Simulation summary

| formula | space group | case | method | remark | result |
|---|---|---|---|---|---|
| michenerite (PdBiTe) | - | (100) face | RPBE | - | energy of oxygen adsorption with the revised Perdew–Burke–Ernzerhof (RPBE) functional 1.32 eV; energy of adsorption of OH (GGA-RPBE) 0.60 eV; O adsorption energy minus OH adsorption energy (RPBE) 0.72 eV |
| PbCdLi$_{2}$ | F$\bar{4}$3m | (111) face | RPBE | relaxed again to a volume 8% larger than its try's | energy of oxygen adsorption with the revised Perdew–Burke–Ernzerhof (RPBE) functional 0.39 eV; energy of sulfur adsorption with the revised Perdew–Burke–Ernzerhof (RPBE) functional -1.04 eV; difference in energy of adsorption (O minus S) at the GGA-RPBE level 1.42 eV |
| AgPt$_{4}$Ge | P$\bar{1}$ | (001) face | RPBE | - | energy of oxygen adsorption with the revised Perdew–Burke–Ernzerhof (RPBE) functional 2.40 eV; energy of adsorption of OOH (GGA-RPBE) 4.37 eV; O adsorption energy minus OOH adsorption energy (RPBE) -1.97 eV |
| PtPd$_{2}$Cs$_{2}$ | R$\bar{3}$m | (0001) face | RPBE | - | energy of oxygen adsorption with the revised Perdew–Burke–Ernzerhof (RPBE) functional 1.19 eV |
| Cu$_{4}$RhMg | Cmmm | (131) face | RPBE | - | energy of oxygen adsorption with the revised Perdew–Burke–Ernzerhof (RPBE) functional 0.43 eV |
| BaPaRhIr | Pmmn | (001) surface | RPBE | - | energy of oxygen adsorption with the revised Perdew–Burke–Ernzerhof (RPBE) functional -1.10 eV |
| PtPdRh$_{2}$ | R3m | (0001) face | RPBE | - | energy of oxygen adsorption with the revised Perdew–Burke–Ernzerhof (RPBE) functional 1.57 eV; energy of adsorption of OH (GGA-RPBE) 0.97 eV; O adsorption energy minus OH adsorption energy (RPBE) 0.60 eV |
| BiPd$_{4}$ | I4/m | (121) face | RPBE | - | energy of oxygen adsorption with the revised Perdew–Burke–Ernzerhof (RPBE) functional 1.66 eV; energy of adsorption of OH (GGA-RPBE) 0.84 eV; O adsorption energy minus OH adsorption energy (RPBE) 0.81 eV |
| PtRuP | Pnma | (001) face | RPBE | - | energy of oxygen adsorption with the revised Perdew–Burke–Ernzerhof (RPBE) functional 0.37 eV |
| BiSbTe3 | R3m | (11-20) surface | RPBE | - | energy of oxygen adsorption with the revised Perdew–Burke–Ernzerhof (RPBE) functional 1.65 eV |
| Mo2ReSi6 | I4/mmm | (001) surface | RPBE | - | energy of oxygen adsorption with the revised Perdew–Burke–Ernzerhof (RPBE) functional -0.62 eV |
| PbRh$_{2}$Sb | P$\bar{6}$m2 | (10$\bar{1}$0) face | RPBE | - | energy of oxygen adsorption with the revised Perdew–Burke–Ernzerhof (RPBE) functional 1.32 eV; energy of adsorption of OH (GGA-RPBE) 0.20 eV; O adsorption energy minus OH adsorption energy (RPBE) 1.12 eV |
| Rh$_{2}$BiTe$_{2}$ | P6$_{3}$/mmc | (0001) face | RPBE | - | energy of oxygen adsorption with the revised Perdew–Burke–Ernzerhof (RPBE) functional 2.13 eV; energy of adsorption of OH (GGA-RPBE) 1.09 eV; O adsorption energy minus OH adsorption energy (RPBE) 1.04 eV |
| Ir$_{2}$RhTe$_{5}$Se | Cm | (20$\bar{1}$) face | RPBE | - | energy of oxygen adsorption with the revised Perdew–Burke–Ernzerhof (RPBE) functional 1.79 eV; energy of adsorption of OH (GGA-RPBE) 0.74 eV; O adsorption energy minus OH adsorption energy (RPBE) 1.05 eV |
| LaNiGa2 | Cmcm | (010) surface | RPBE | - | energy of oxygen adsorption with the revised Perdew–Burke–Ernzerhof (RPBE) functional -2.10 eV |
| testibiopalladite (PdSbTe) | - | (100) face | RPBE | - | energy of oxygen adsorption with the revised Perdew–Burke–Ernzerhof (RPBE) functional 1.54 eV; energy of adsorption of OH (GGA-RPBE) 0.39 eV; O adsorption energy minus OH adsorption energy (RPBE) 1.14 eV |